PBEsol ΔSCF on r²SCAN+rVV10 geometries gives a surface Zr atom (bonded to 6 O and H, and to C of the adsorbate; 1.3 Å below the adsorbate-free surface's top heavy atom) beside intact adsorbed InMe3 on hydroxylated m-ZrO2(-111) at a bridging OH coverage of 4.5 nm⁻² (coverage 0.75 per nm²) (remark: its lab check passed, but had no case like this; a bond of the surface opens; less sure for a transition metal in a compound) a Zr 3d5/2 binding energy shift relative to the substrate peak of 0.28 eV.